DFT results

1. Mo (Im-3m), cleavage through a sheet of Fe on Mo sites in the (100) plane, 2.52 Fe per nm² or 1 per 4 primitive cells of the plane, neutral cell, cut between atomic planes 1.58 Å apart, with Fe on the relaxed surface after cleaving: r2SCAN meta-GGA (remark: r2SCAN probably overstates the clean faces' magnetism) Bader charge on Fe -0.09 e, nearest Fe–Mo separation 2.48 Å, z(Fe) − z(topmost host atom) -0.03 Å, μ(Fe) 2.88 μB
2. amorphous ZrO2 on amorphous Al2O3, O atom (bonded to 3 Zr at 2.07 to 2.15 Å; 2.0 Å from the defect's centre; 3.9 Å into the amorphous ZrO2 from the interface) at an O vacancy (charge +2; 5.7 Å into the amorphous ZrO2 from the interface) in a stack: HSE06 ΔSCF (remark: atoms' shifts narrowly missed their lab check; one small model of the interface; includes a wider rearrangement of the stack) O 1s chemical shift from the average binding energy in the bulk-like region of the amorphous ZrO$_2$ in the absence of the defect 0.96 eV